Computed values

W (110), bare, reaction HfI4 → HfI3* + I* at a full inhibitor layer of acetylacetone (enol) (bound by Hacac → C5H7O2* + ½ H2; 2.7 per nm²), 1.48 nm² cell, gas at 10 Pa by transition-state theory on rev-vdW-DF2//r2SCAN+rVV10 (remark: not checked against measurements; from a constrained structure, not a true saddle; the product can fall back, so it assumes a further step that takes 1 s; with estimated vibrations) => log10 of the net turnover frequency in s⁻¹ at 150 °C, neglecting competing reactions -22.3, log10 of the net turnover frequency in s⁻¹ at 250 °C, neglecting competing reactions -20.8, log10 of the net turnover frequency in s⁻¹ at 350 °C, neglecting competing reactions -19.7
Ru (0001), bare, reaction Hf(NMe2)4 → C8H23HfN4* + H* (by C-H scission; Hf(NMe2)4 = tetrakis(dimethylamido)hafnium) at a full inhibitor layer of butylamine (bound by BuNH2 → C4H10N* + ½ H2; 2.5 per nm²), less one molecule per cell,, 1.57 nm² cell, gas at 10 Pa by transition-state theory on r2SCAN+rVV10 (remark: not checked against measurements; assumes that the H is carried off; with estimated vibrations) => log10 of the net turnover frequency in s⁻¹ at 150 °C, neglecting competing reactions 4.1, log10 of the net turnover frequency in s⁻¹ at 250 °C, neglecting competing reactions 4.1, log10 of the net turnover frequency in s⁻¹ at 350 °C, neglecting competing reactions 4.0
NH2/NH-terminated amorphous Si3N4 (4.3 NH2/nm², 4.3 NH/nm²), reaction Mo(CO)6 → Mo(CO)5* + CO at a full inhibitor layer of 1,2,4-triazole (bound by triazole + NH2* → C2H2N3* + NH3; 3.4 per nm²), less one molecule per cell,, 1.16 nm² cell, gas at 10 Pa by transition-state theory on optB88-vdW//r2SCAN+rVV10 (remark: not checked against measurements; its edge-sharing tetrahedra may be unusually reactive; one patch of a glass that a learned potential made; the slab has a lower form; with estimated vibrations) => log10 of the net turnover frequency in s⁻¹ at 150 °C, neglecting competing reactions -9.4, log10 of the net turnover frequency in s⁻¹ at 250 °C, neglecting competing reactions -7.6, log10 of the net turnover frequency in s⁻¹ at 350 °C, neglecting competing reactions -6.4
a-SiO2 with a surface OH coverage of 4.1 per nm², reaction [C4H9O3P]H* + Mo(NtBu)2(NMe2)2 → [C4H9O3P]Mo(NtBu)2(NMe2)* + HNMe2 (Mo(NtBu)2(NMe2)2 = bis(tert-butylimido)bis(dimethylamido)molybdenum) at a full inhibitor layer of butylphosphonic acid (bound by BuPO3H2 + OH* → PC4H10O3* + H2O; 3.4 per nm²), less one molecule per cell,, 1.45 nm² cell, gas at 10 Pa by transition-state theory on rev-vdW-DF2//r2SCAN+rVV10 (remark: not checked against measurements; a chelated product may be lower; a lower path may exist; from a constrained structure, not a true saddle; one patch of a glass that a learned potential made; the slab has a lower form; the top may be a constrained point on the way into the layer; with estimated vibrations) => log10 of the net turnover frequency in s⁻¹ at 150 °C, neglecting competing reactions -3.1, log10 of the net turnover frequency in s⁻¹ at 250 °C, neglecting competing reactions -4.0, log10 of the net turnover frequency in s⁻¹ at 350 °C, neglecting competing reactions -4.7
Mo (110), bare, reaction GaCl3 → GaCl2* + Cl* at a full inhibitor layer of aniline (bound by aniline → C6H6N* + ½ H2; 2.6 per nm²), less one molecule per cell,, 1.54 nm² cell, gas at 10 Pa by transition-state theory on optB88-vdW//r2SCAN+rVV10 (remark: not checked against measurements; from a constrained structure, not a true saddle; other bonds change too; the top may be a constrained point on the way into the layer; with estimated vibrations) => log10 of the net turnover frequency in s⁻¹ at 150 °C, neglecting competing reactions -4.2, log10 of the net turnover frequency in s⁻¹ at 250 °C, neglecting competing reactions -0.8, log10 of the net turnover frequency in s⁻¹ at 350 °C, neglecting competing reactions 1.1
Cu (111), bare, reaction HfCl4 → HfCl3* + Cl* at a full inhibitor layer of 1,3-dimethylimidazol-2-ylidene (bound by IMe → C5H7N2* + ½ H2; 3.4 per nm²), less one molecule per cell,, 1.48 nm² cell, gas at 10 Pa by transition-state theory on r2SCAN+rVV10 (remark: not checked against measurements; the inhibitors move aside, over an unknown barrier; the product can fall back, so it assumes a further step that takes 1 s; with estimated vibrations) => log10 of the net turnover frequency in s⁻¹ at 150 °C, neglecting competing reactions 0.9, log10 of the net turnover frequency in s⁻¹ at 250 °C, neglecting competing reactions 0.3, log10 of the net turnover frequency in s⁻¹ at 350 °C, neglecting competing reactions -1.6
hydroxylated monoclinic ZrO2 (-111) surface with a bridging OH density of 4.5 nm⁻², reaction [C4H10O3P]H* + MoO2Cl2 → [C4H10O3P]MoOCl2(OH)* at a full inhibitor layer of butylphosphonic acid (bound by BuPO3H2 + OH* → PC4H10O3* + H2O; 4.5 per nm²), less one molecule per cell,, 1.33 nm² cell, gas at 10 Pa by transition-state theory on r2SCAN+rVV10 (remark: not checked against measurements; a chelated product may be lower; an unconfirmed saddle; the product can fall back, so it assumes a further step that takes 1 s; the reference layer relaxed to a lower form; with estimated vibrations) => log10 of the net turnover frequency in s⁻¹ at 250 °C, neglecting competing reactions -13.5, log10 of the net turnover frequency in s⁻¹ at 400 °C, neglecting competing reactions -13.8, log10 of the net turnover frequency in s⁻¹ at 550 °C, neglecting competing reactions -13.9
a-HfO2 with a surface OH coverage of 6.7 per nm², reaction O-H* + Hf(NMe2)4 → O-Hf(NMe2)3* + HNMe2 (Hf(NMe2)4 = tetrakis(dimethylamido)hafnium) at a full inhibitor layer of butanethiol (bound by BuSH + OH* → C4H9S* + H2O; 3.3 per nm²), 1.19 nm² cell, gas at 10 Pa by transition-state theory on rev-vdW-DF2//r2SCAN+rVV10 (remark: not checked against measurements; no saddle was found; one patch of a glass that a learned potential made; the products lie above the transition state; with estimated vibrations) => log10 of the net turnover frequency in s⁻¹ at 150 °C, neglecting competing reactions -5.1, log10 of the net turnover frequency in s⁻¹ at 250 °C, neglecting competing reactions -5.5, log10 of the net turnover frequency in s⁻¹ at 350 °C, neglecting competing reactions -5.8
a-Al2O3 with a surface OH coverage of 7.2 per nm², reaction Mo(MeCp)(CO)2(NO) → Mo(MeCp)(CO)(NO)* + CO (Mo(MeCp)(CO)2(NO) = dicarbonyl(methylcyclopentadienyl)(nitrosyl)molybdenum) at a full inhibitor layer of bis(dimethylamino)dimethylsilane (bound by SiMe2(NMe2)2 + H* → SiC4H12N* + C2H7N; 1.8 per nm²), less one molecule per cell,, 1.11 nm² cell, gas at 10 Pa by transition-state theory on rev-vdW-DF2//r2SCAN+rVV10 (remark: not checked against measurements; an unconfirmed saddle; one patch of a glass that a learned potential made; the slab has a lower form; with estimated vibrations) => log10 of the net turnover frequency in s⁻¹ at 150 °C, neglecting competing reactions -9.1, log10 of the net turnover frequency in s⁻¹ at 250 °C, neglecting competing reactions -7.8, log10 of the net turnover frequency in s⁻¹ at 350 °C, neglecting competing reactions -6.9
bare TiN(100), reaction [C2H3O2]* + WF6 → F* + [C2H3O2]WF5* at a full inhibitor layer of acetic acid (bound by AcOH → C2H3O2* + ½ H2; 5.6 per nm²), less one molecule per cell,, 1.78 nm² cell, gas at 10 Pa by transition-state theory on r2SCAN+rVV10 (remark: not checked against measurements; from a constrained structure, not a true saddle; other bonds change too; the product can fall back, so it assumes a further step that takes 1 s; with estimated vibrations) => log10 of the net turnover frequency in s⁻¹ at 250 °C, neglecting competing reactions -15.5, log10 of the net turnover frequency in s⁻¹ at 400 °C, neglecting competing reactions -12.1, log10 of the net turnover frequency in s⁻¹ at 550 °C, neglecting competing reactions -9.9
clean (001) surface of C54-TiSi2, reaction HfCl4 → HfCl3* + Cl* at a full inhibitor layer of trimethoxy(propyl)silane (bound by Si(nPr)(OMe)3 → SiC5H13O2* + CH3O*; 1.3 per nm²), 1.57 nm² cell, gas at 10 Pa by transition-state theory on r2SCAN+rVV10 (remark: not checked against measurements; from a constrained structure, not a true saddle; the inhibitors move aside, over an unknown barrier; the slab has a lower form; with estimated vibrations) => log10 of the net turnover frequency in s⁻¹ at 150 °C, neglecting competing reactions 4.2, log10 of the net turnover frequency in s⁻¹ at 250 °C, neglecting competing reactions 4.1, log10 of the net turnover frequency in s⁻¹ at 350 °C, neglecting competing reactions 4.1
Cu2O(100) with bridging OH at an areal density of 5.6/nm², standing in for copper's native oxide, reaction BuSH → SBu* + H* (by S-H scission; BuSH = butanethiol), 1.43 nm² cell, gas at 10 Pa by transition-state theory on HSE06-D3(BJ)//r2SCAN+rVV10 (remark: r2SCAN+rVV10 missed its lab check on sticking probabilities; the product can fall back, so it assumes a further step that takes 1 s; with estimated vibrations) => log10 of the net turnover frequency in s⁻¹ at 150 °C, neglecting competing reactions 0.8, log10 of the net turnover frequency in s⁻¹ at 250 °C, neglecting competing reactions 0.5, log10 of the net turnover frequency in s⁻¹ at 350 °C, neglecting competing reactions 0.3, log10 of the net turnover frequency in s⁻¹ at 450 °C, neglecting competing reactions -0.6
a-TiO2 with a surface OH coverage of 4.1 per nm², reaction [C4H9S]* + TiCl4 → Cl* + [C4H9S]TiCl3 at a full inhibitor layer of butanethiol (bound by BuSH + OH* → C4H9S* + H2O; 2.7 per nm²), 1.46 nm² cell, gas at 10 Pa by transition-state theory on ωB97M-V//r2SCAN+rVV10 (remark: not checked against measurements; in the adsorbed product the ligand only bridges to the surface; no saddle was found; one patch of a glass that a learned potential made; the products lie above the transition state; with estimated vibrations) => log10 of the net turnover frequency in s⁻¹ at 150 °C, neglecting competing reactions -5.3, log10 of the net turnover frequency in s⁻¹ at 250 °C, neglecting competing reactions -0.5, log10 of the net turnover frequency in s⁻¹ at 350 °C, neglecting competing reactions 2.6
amorphous MoO3 with 4.1 OH/nm² (model of the native oxide on Mo), reaction O-H* + Mo(NtBu)2(NMe2)2 → O-Mo(NtBu)2(NMe2)* + HNMe2 (Mo(NtBu)2(NMe2)2 = bis(tert-butylimido)bis(dimethylamido)molybdenum), 1.46 nm² cell, gas at 10 Pa by transition-state theory on r2SCAN+rVV10 (remark: this method missed its lab check on sticking probabilities; an electron probably moves on adsorption; an upper limit; no saddle was found; one patch of a glass that a learned potential made; the adsorbed molecule is an ion) => log10 of the net turnover frequency in s⁻¹ at 150 °C, neglecting competing reactions 4.2, log10 of the net turnover frequency in s⁻¹ at 250 °C, neglecting competing reactions 4.1, log10 of the net turnover frequency in s⁻¹ at 350 °C, neglecting competing reactions 4.1, log10 of the net turnover frequency in s⁻¹ at 450 °C, neglecting competing reactions 4.0
amorphous Ta2O5 with 4.7 OH per nm², reaction O-H* + HfCl4 → O-HfCl3* + HCl at a full inhibitor layer of aniline (bound by aniline + OH* → C6H6N* + H2O; 3.9 per nm²), less one molecule per cell,, 1.27 nm² cell, gas at 10 Pa by transition-state theory on HSE06-D3(BJ)//r2SCAN+rVV10 (remark: not checked against measurements; one patch of a glass that a learned potential made; the slab has a lower form; with estimated vibrations) => log10 of the net turnover frequency in s⁻¹ at 150 °C, neglecting competing reactions 2.1, log10 of the net turnover frequency in s⁻¹ at 250 °C, neglecting competing reactions 2.6, log10 of the net turnover frequency in s⁻¹ at 350 °C, neglecting competing reactions 2.1
amorphous WO3 with 4.1 OH per nm² (a model of tungsten's native oxide), reaction Mo(NtBu)2(NMe2)2 → Mo(NtBu)2(NMe2)* + NMe2* (Mo(NtBu)2(NMe2)2 = bis(tert-butylimido)bis(dimethylamido)molybdenum), 1.46 nm² cell, gas at 10 Pa by transition-state theory on HSE06-D3(BJ)//r2SCAN+rVV10 (remark: r2SCAN+rVV10 missed its lab check on sticking probabilities; a lower path may exist; one patch of a glass that a learned potential made; the product can fall back, so it assumes a further step that takes 1 s; with estimated vibrations) => log10 of the net turnover frequency in s⁻¹ at 150 °C, neglecting competing reactions -1.7, log10 of the net turnover frequency in s⁻¹ at 250 °C, neglecting competing reactions -4.8, log10 of the net turnover frequency in s⁻¹ at 350 °C, neglecting competing reactions -6.9, log10 of the net turnover frequency in s⁻¹ at 450 °C, neglecting competing reactions -8.4